DFT results

| Formula | System | Method | Remark | Result |
|---|---|---|---|---|
| α-cristobalite SiO₂(101) with a single-silanol density of 4.9 nm⁻² | reaction O-H* + SiMe(NMe2)3 → O-SiMe(NMe2)2* + HNMe2 (first ligand exchange), in-plane supercell area of 1.63 nm² | r2SCAN+rVV10 | - | change in outward dipole moment per cell from the pre-reaction to the post-reaction surface (any gaseous product removed) 0.29 e Å |
| H-terminated Ge(111) (one H per surface Ge atom) | etch step (*Ge)GeH2(OH) + HCl(g) → *GeH + GeH2Cl(OH)(g) (HCl breaking the last Ge-Ge back bond), simulation cell of 1.25 nm² | r2SCAN+rVV10 | - | μ_⊥(TS) − μ_⊥(initial surface) per cell, positive toward the vacuum -0.10 e Å; partial atomic charge (Hirshfeld) of the reacting Cl in the transition structure -0.26 e; partial atomic charge (Hirshfeld) of the reacting H in the transition structure -0.03 e; change in outward dipole moment per cell after the reaction step and removal of any gaseous product, relative to the surface before the step 0.14 e Å |
| 4H-SiC(0001) with a monolayer of H (one on each outermost Si atom) | etch step (*C)3SiH + Cl(g) → (*C)3Si• + HCl(g) (Cl• taking H), simulation cell of 0.98 nm² | r2SCAN+rVV10 | on the hexagonally stacked one of this polytype's two terraces | change in outward dipole moment per cell after the reaction step and removal of any gaseous product, relative to the surface before the step 0.00 e Å |
| bare Si(100), with buckled dimers (p(2×2)) | reaction SiH2I2 → SiH2I* + I* (dissociative adsorption), 1.18 nm² cell | r2SCAN+rVV10 | - | change in the supercell's outward dipole moment upon forming the adsorbed products from the surface before the step 0.26 e Å |
| β-Si3N4(0001) with 6.0 NH2 and 6.0 NH per nm² | etch step (*N)2(*NH)Hf(NH2) + HF(g) → (*N)2(*NH)HfF + NH3(g) (HF replacing NH2; Hf in place of the reacting Si atom; the site also has a dative bond to *NH), 1.50 nm² cell | r2SCAN+rVV10 | the saddle covers only a later part of the step; the saddle may be that of another motion | μ_⊥(TS) − μ_⊥(initial surface) per cell, positive toward the vacuum -0.10 e Å |
| silicon (110) passivated with hydrogen except at the sites involved | reaction GeCl3* + H* → GeCl2* + HCl(g) (elimination from an adsorbed fragment; the group's Cl leaves with the other site's H, and its Ge atom bonds to that site) at two bonded surface atoms (Ge-GeCl3 and Ge-H), in-plane supercell area of 1.25 nm² | r2SCAN+rVV10 | - | change in outward dipole moment per cell from the pre-reaction to the post-reaction surface (any gaseous product removed) 0.09 e Å |
| GaN(10-10) surface with one terminal Ga-F bond per top-layer Ga and one terminal N-H bond per top-layer N | etch step *Ga + *NH + HF(g) + NH3(g) → *Ga-F + *NH-H + NH3(g) (HF splitting its H-F bond over Ga and NH, with NH3 as the proton's relay), simulation cell of 0.99 nm² | r2SCAN+rVV10 | the saddle covers only a later part of the step | μ_⊥(TS) − μ_⊥(initial surface) per cell, positive toward the vacuum 0.41 e Å |
| clean MgO(100) surface | etch step CF3I(g) → CF3 (on 2 Mg and 1 O) + I (on 2 Mg), with the surface's Mg-O parted (CF3I breaking its C-I bond), simulation cell of 1.41 nm² | r2SCAN+rVV10 | - | change in the slab's outward dipole per simulation cell from the unreacted surface to the products before desorption -1.14 e Å |